ωB97M-V with measured sublimation enthalpies run on the reaction 2 WOCl4(g) + 6 HI(g) → W(s) + WO2Cl2(g) + 3 I2(g) + 6 HCl(g) (remark: this method missed its lab check) finished: reaction enthalpy at 298 K = 1.03 eV
ωB97M-V with measured sublimation enthalpies and rev-vdW-DF2's formation energy of the solid run on the reaction 5 MoOCl4(g) + 32 SiHCl3(g) → Mo5Si3(s) + 29 SiCl4(g) + 11 H2(g) + 5 H2O(g) (remark: this method missed its lab check) finished: reaction enthalpy at 298 K = -24.77 eV
ωB97M-V with measured sublimation enthalpies run on the reaction Cu(P(CH3)3)(acac)(g) + 11/2 O3(g) → Cu(s) + CH3C(O)CHO(g) + P(CH3)3(g) + 2 CO2(g) + 11/2 O2(g) + 3/2 H2O(g), acac: acetylacetonate (remark: this method missed its lab check) finished: reaction enthalpy at 298 K = -21.08 eV
ωB97M-V with measured sublimation enthalpies run on reaction Mo(N(CH3)2)4(g) + 12 HCOOH(g) → Mo(s) + 7 CO2(g) + 10 CO(g) + 12 H2(g) + 3 CH4(g) + 4 NH3(g) (remark: this method missed its lab check) finished: reaction enthalpy at 298 K = 2.31 eV
ωB97M-V with measured sublimation enthalpies run on reaction Pt(acac)2(g) → Pt(s) + 3 C2H4(g) + 4 CO(g) + H2(g), acac: acetylacetonate (remark: this method missed its lab check) finished: reaction enthalpy at 298 K = 3.30 eV
ωB97M(2) with measured sublimation enthalpies run on reaction Ir(MeCp)(cod)(g) + 9/2 CH3OH(g) → Ir(s) + 7 C2H4(g) + 9/2 HCHO(g), cod: 1,5-cyclooctadiene (remark: the same calculation in ωB97M-V missed its lab check) finished: reaction enthalpy at 298 K = 7.31 eV
CCSD(T) with measured sublimation enthalpies and rev-vdW-DF2's formation energy of the solid run on reaction NiCp(NO)(g) + 2 SiH4(g) → NiSi2(s) + CpH(g) + H2(g) + NH3(g) + H2O(g) finished: reaction enthalpy at 298 K = -4.75 eV
ωB97M-V with measured sublimation enthalpies and rev-vdW-DF2's formation energy of the solid run on reaction 2 Ni(dmap)2(g) + 7 Al(CH3CH(CH2)CH3)3(g) → Ni2Al3(s) + 4 Al(CH3CH(CH2)CH3)2(dmap)(g) + 13 CH3C(CH2)CH3(g) + 13/2 H2(g), dmap: 1-dimethylamino-2-propoxide (remark: this method missed its lab check) finished: reaction enthalpy at 298 K = -3.05 eV
CCSD(T) with measured sublimation enthalpies and rev-vdW-DF2's formation energy of the solid run on reaction ScCp3(g) + 3 Al(CH3)3(g) → Al3Sc(s) + 24/5 CpH(g) + 33/5 H2(g) finished: reaction enthalpy at 298 K = 6.09 eV
ωB97M-V with measured sublimation enthalpies and rev-vdW-DF2's formation energy of the solid run on reaction 3 Ni(Me-amd)2(g) + SiHCl3(g) → Ni3Si(s) + 6 CH3NCCH2(g) + 6 HCN(g) + 8 H2(g) + 3 HCl(g), Me-amd: N,N'-dimethylacetamidinate (remark: this method missed its lab check) finished: reaction enthalpy at 298 K = 15.68 eV
ωB97M-V with measured sublimation enthalpies and rev-vdW-DF2's formation energy of the solid run on reaction Ti(N(CH3)2)2Cl2(g) + 2 Al(CH3)3(g) + 3/2 H2(g) → TiAl(s) + Al(CH3)Cl2(g) + 2 CH3NCH2(g) + 5 CH4(g) (remark: this method missed its lab check) finished: reaction enthalpy at 298 K = -0.87 eV
ωB97M(2) with measured sublimation enthalpies run on the reaction 1/2 [CoCl2]2(g) + SiH4(g) → Co(s) + SiCl2(g) + 2 H2(g) (remark: the same calculation in ωB97M-V missed its lab check) finished: reaction enthalpy at 298 K = -0.19 eV
ωB97M-V with measured sublimation enthalpies and rev-vdW-DF2's formation energy of the solid run on reaction 13 Al(CH3CH(CH2)CH3)3(g) + 3 TiI4(g) → Ti3Al(s) + 12 Al(CH3CH(CH2)CH3)2I(g) + 15/2 CH3CH(CH3)CH3(g) + 15/2 CH3C(CH2)CH3(g) (remark: this method missed its lab check) finished: reaction enthalpy at 298 K = -4.59 eV